First-principles data

r2SCAN+rVV10 run on otherwise bare InN(11-20), reaction H2(g) + Cl* → H* + HCl(g) (exchange with a surface group; the molecule's H atom bonds to the surface group's Cl atom, and the rest of the molecule stays on the surface) at a surface In atom, co-adsorbed H on an adjacent N, slab supercell with 1.40 nm² surface area per side finished: zero-point correction to the adsorption energy before reaction = 0.09 eV, zero-point correction to the reaction energy (from the separated reactants to the separated products) = 0.04 eV
r2SCAN+rVV10 run on α-cristobalite SiO2(101) with 4.9 single silanols per nm², etch step (*NH)Si(CH3)3 + HF(g) → *NH2 + SiF(CH3)3(g) (HF breaking the last Si-N back bond), 1.63 nm² cell (remark: a proton is already shared or passed in the adsorbed state) finished: zero-point correction to the adsorption energy before reaction = 0.09 eV
r2SCAN+rVV10 run on hydroxylated bixbyite In2O3(111) (3.4 bridging OH nm⁻²), reaction O-H* + SiH2(NEt2)2 → O-SiH2(NEt2)* + HNEt2 (first ligand exchange), 1.78 nm² supercell (remark: a more strongly bound state lies off this path) finished: zero-point correction to the adsorption energy before reaction = 0.05 eV
r2SCAN+rVV10 run on (110)-oriented silicon in which every top surface atom carries one H atom, etch step (*Si)(*SiH)2SiH + Br2(g) → (*Si)(*SiH)2SiBr + HBr(g) (Br2 replacing H), cell area 1.25 nm² finished: zero-point correction to the adsorption energy before reaction = 0.01 eV, zero-point correction to the reaction energy (from the separated reactants to the separated products) = -0.04 eV
r2SCAN+rVV10 run on hydroxylated ZnO (wurtzite) (0001), 5.6 bridging OH/nm^2, reaction O-ZnEt* + O → O-ZnO* + Et (ligand's substitution by a radical; following O-H* + ZnEt2 → O-ZnEt* + C2H6; the grafted Zn is bonded to one O and one OH of the surface), 1.08 nm² supercell (remark: charge probably enters the slab's conduction band, so it's sensitive to the k-mesh and method; its electronic state is in doubt; the polar slab has an unscreened field; the surface has already gained unpaired spins) finished: zero-point correction to the adsorption energy before reaction = 0.02 eV
r2SCAN+rVV10 run on adsorbate-free Ge(100) reconstructed p(2×2) with buckled dimers, reaction WF6 → WF5* + F* (dissociative adsorption), 1.28 nm² supercell finished: zero-point correction to the adsorption energy before reaction = 0.02 eV, zero-point correction to the reaction energy (from the separated reactants to the product) = 0.01 eV
r2SCAN+rVV10 run on (0001) surface of LaF3, ligand transfer F* + CCl4 → Cl* + CFCl3, which hands Cl to a top La atom (originally bonded to 9 F), 1.33 nm² supercell finished: zero-point correction to the adsorption energy before reaction = 0.02 eV
r2SCAN+rVV10 run on β-Si3N4(10-10) with 4.5 NH2 and 4.5 NH per nm², etch step (*N)3Si(NH2) + HCl(g) → (*N)3SiCl + NH3(g) (HCl replacing NH2), 1.32 nm² cell (remark: a proton is already shared or passed in the adsorbed state) finished: zero-point correction to the adsorption energy before reaction = 0.17 eV
r2SCAN+rVV10 run on fluorinated m-ZrO2(-111), F areal density 18.0 × 10¹⁴ cm⁻², ligand transfer F* + SiCl4 → Cl* + SiFCl3, which hands Cl to a top Zr atom (originally bonded to 5 F and 3 O; already with 2 Cl in place of as many F), 1.33 nm² supercell (remark: the starting surface has a lower form; the surface is metastable, as it has a lower form) finished: zero-point correction to the adsorption energy before reaction = 0.01 eV, zero-point correction to the reaction energy (from the separated reactants to the separated products) = 0.01 eV
r2SCAN+rVV10 run on hydroxylated β-Ga2O3(010) with a terminal-OH coverage of 5.8 per nm² and a bridging-OH coverage of 5.8 per nm², reaction O-GaCl2* + H2O → O-GaCl(OH)* + HCl (co-reactant's ligand exchange; following O-H* + GaCl3 → O-GaCl2* + HCl; the grafted Ga is bonded to one O and two OH of the surface), 1.37 nm² supercell finished: zero-point correction to the adsorption energy before reaction = 0.13 eV, zero-point correction to the reaction energy (from the separated reactants to the separated products) = -0.05 eV
r2SCAN+rVV10 run on GaAs(110) clean surface, reaction Zn(C2H5)2(g) → ZnC2H5* + C2H5* (dissociative adsorption; ZnC2H5 goes to the As atom and C2H5 to the Ga atom) at two bonded surface atoms (bare Ga and bare As), 1.35 nm² supercell finished: zero-point correction to the adsorption energy before reaction = 0.00 eV, zero-point correction to the reaction energy (from the separated reactants to the product) = 0.02 eV
r2SCAN+rVV10 run on Si0.5Ge0.5(100)-2×1 with one H saturating the dangling bond of each dimer atom, etch step (*Ge)2(*SiH)Ge• + HBr(g) → (*Ge)2(*SiH)GeBr + H(g) (the dangling bond taking Br from HBr), cell area 1.22 nm² (remark: one random arrangement of the alloy) finished: zero-point correction to the adsorption energy before reaction = 0 eV, zero-point correction to the reaction energy (from the separated reactants to the separated products) = -0.14 eV
r2SCAN+rVV10 run on amorphous Ta2O5 with 4.7 OH/nm², reaction O-Zr(NEtMe)3* + H2O → O-Zr(NEtMe)2(OH)* + HNEtMe (co-reactant's ligand exchange; following O-H* + Zr(NEtMe)4 → O-Zr(NEtMe)3* + HNEtMe; the grafted Zr is bonded to one O and one OH of the surface), 1.27 nm² supercell (remark: one patch of a glass that a learned potential made) finished: zero-point correction to the adsorption energy before reaction = 0.07 eV